DFT results

We ran DFT (PBEsol) on TiTaNbRh (110) [P4mm] (4.5 Å thick film) and found that its vacuum work function is 4.35 eV.
When Sr$_{2}$Cu (101) [I4/mcm] (5.1 Å thick film) is calculated with HSEsol, the vacuum work function is 2.47 eV.
When the (010) surface of YPd6Zn5 [Cmmm] (12.3 Å film) is calculated with DFT (PBEsol), the vacuum work function is 4.49 eV.
We ran rVV10 on a nanosheet of MoVS$_{3}$Se [Cm] (1 monolayer) (remark: doubtful) and found that its vacuum work function is 6.02 eV.
We ran GAM on the (11-20) surface of IrCo4Pt [P-3m1] (7.8 Å film) and found that its vacuum work function is 4.43 eV.
We ran HSE06 hybrid DFT on Ti$_{3}$VAl$_{2}$N$_{2}$ (11$\bar{2}$0) [P3m1] (7.3 Å thick film) and found that its vacuum work function is 3.31 eV.
We ran DFT (PBEsol) on Ra$_{2}$TeF$_{2}$ (100) [I4/mmm] (6.6 Å thick film) and found that its vacuum work function is 2.67 eV.
When the (110) surface of MgScRhPd [F-43m] (4.5 Å film) is calculated with optB86b-vdW (remark: doubtful), the vacuum work function is 4.05 eV.
When YAu$_{2}$Al$_{2}$ (100) [I4/mmm] (4.1 Å thick film) is calculated with TM, the vacuum work function is 4.48 eV.
When the (010) surface of LaYIrGa [Amm2] (4.2 Å film) is calculated with BEEF-vdW, the vacuum work function is 2.63 eV.
We ran optB88-vdW on PtAg$_{3}$ (311) [Pm$\bar{3}$m] (7.3 Å thick film) and found that its vacuum work function is 4.77 eV.
When Zr$_{2}$TaC$_{2}$N (11$\bar{2}$0) [P3m1] (8.1 Å thick film) is calculated with MS-PBEl, the vacuum work function is 2.87 eV.
When La$_{4}$GeSb (100) [P2$_{1}$/m] (12.2 Å thick film) is calculated with DFT (PBEsol), the vacuum work function is 2.51 eV.
We ran HSE06 hybrid DFT on YTiNbIr$_{2}$ (100) [I$\bar{4}$m2] (4.3 Å thick film) and found that its vacuum work function is 3.87 eV.
We ran mBEEF on VNi$_{2}$Zn (110) [P4/mmm] (3.6 Å thick film) and found that its vacuum work function is 4.50 eV.
We ran r²SCAN+rVV10 on the (001) surface of Pd8AuSn2 [Immm] (12.0 Å film) and found that its vacuum work function is 4.86 eV.
We ran vdW-DF-cx on the (010) surface of Hf3PTe3 [P21/m] (9.6 Å film) and found that its vacuum work function is 4.16 eV.
When the (11-20) surface of Co2PtTe6 [P-31m] (6.7 Å film) is calculated with r2SCAN meta-GGA, the vacuum work function is 5.08 eV.
We ran SCAN on ScAgSn (11$\bar{2}$0) [P$\bar{6}$m2] (4.7 Å thick film) and found that its vacuum work function is 4.38 eV.
We ran HSE06 hybrid DFT on La$_{3}$GaSi (100) [P2$_{1}$/m] (13.7 Å thick film) and found that its vacuum work function is 4.14 eV.
When La$_{2}$Au (001) [Pnma] (18.8 Å thick film) is calculated with HSE06 hybrid DFT, the vacuum work function is 2.48 eV.
We ran MVS on Rh$_{5}$Sn (010) [C2/m] (3.9 Å thick film) and found that its vacuum work function is 4.90 eV.
When Ti$_{5}$WGe$_{2}$Si$_{2}$ (100) [Cmmm] (5.3 Å thick film) is calculated with r²SCAN+SOC, the vacuum work function is 3.88 eV.
We ran DFT (PBEsol) on Ca$_{3}$MgAg$_{2}$ (101) [P4/mmm] (10.4 Å thick film) and found that its vacuum work function is 3.26 eV.